DFT results

| Formula | System | Theory | Remark | E$_{seg}$,min (from a substitutional site in bulk NiAl, negative if bound) [eV] |
|---|---|---|---|---|
| Ru substituting for Al at the coincidence interface of NiAl(110) with two sheets of graphene | one solute atom per 1.04 nm², matched at 9:20 surface cells, rotated by 30°, graphene strained by 0.8% and -1.2% | RPBE+D4 | not checked against measurements; an idealized interface, with no sites tried inside the graphene | 0.00 |
| Mo substituting for Al at the coincidence interface of NiAl(110) with bcc Ta(110) | one solute atom per 0.70 nm², matched at 2:3 surface cells, rotated by 0°, Ta strained by 0.1% and 0.1% | RPBE | not checked against measurements; an idealized interface, with no sites tried inside the Ta | -0.60 |